First-principles data

According to r²SCAN on HSE06 geometries, substitutional F on the O site paired with substitutional Li on the Ga site (F$_\text{O}$–Li$_\text{Ga}$) in β-gallium oxide (charge 0, spin 1/2, on the Ga site with 4 O at a mean 1.84 Å and the O site with 3 Ga at a mean 1.91 Å, about C1 symmetry, nucleus: Ga with 6 O at 1.92 to 2.08 Å, 2.02 Å from the atom with the most spin) has a ⁶⁹Ga nuclear quadrupole coupling eQV_zz/h of -8.75 MHz and a net spin within the atom's Voronoi cell of -0.007 electrons.
According to DD-PBE0 on HSE06 geometries, substitutional Al on the Ga site paired with substitutional Be on the Ga site (Al$_\text{Ga}$–Be$_\text{Ga}$) in wurtzite gallium nitride (P6$_3$mc) (charge 0, spin 1/2, about Cs symmetry, nucleus: Ga with 4 N at 1.94 to 1.95 Å, 4.39 Å from the atom with the most spin, mean of 2 alike) has a ⁶⁹Ga nuclear quadrupole coupling eQV_zz/h of 2.00 MHz and a net spin within the atom's Voronoi cell of 0.001 electrons.